Task: estimate the HSE06 result for the complex formed by a Cl-for-C substitution and an As-for-Si substitution in 4H-carborundum (4H polytype, charge -1, spin 1/2, on the hexagonal site of C and the hexagonal site of Si, about C1 symmetry, nucleus: As with 3 C at 1.91 Å and 3 Si at 2.52 to 2.53 Å, part of the defect, 4.18 Å from the atom with the most spin) (remark: the isotropic part lacks core polarization; in a test radical the isotropic part was over 25% off the all-electron value).
Answer: principal ⁷⁵As hyperfine value (smallest in size) -0.96 MHz, principal ⁷⁵As hyperfine value (middle in size) -1.02 MHz and principal ⁷⁵As hyperfine value (largest in size) -1.09 MHz

Task: estimate the HSE06 result for an Au-for-Ga substitution in GaAs (gallium(III) arsenide) (charge 0, spin 1, about C3v symmetry, nucleus: As with 4 Ga at 2.45 Å, 6.26 Å from the atom with the most spin, mean of 3 alike) (remark: the ground state is unsure; sensitive to the k-mesh; the isotropic part lacks core polarization; in a test radical the isotropic part was over 25% off the all-electron value).
Answer: principal ⁷⁵As hyperfine value (smallest in size) 1.58 MHz, principal ⁷⁵As hyperfine value (middle in size) 1.87 MHz and principal ⁷⁵As hyperfine value (largest in size) 14.7 MHz